Au3P (Pmmn) by HSE06 hybrid DFT -> theoretical electronic band gap 0.00 eV
Hf3FePt12 (P4/mmm) by r2SCAN meta-GGA -> formation energy -0.94 eV per atom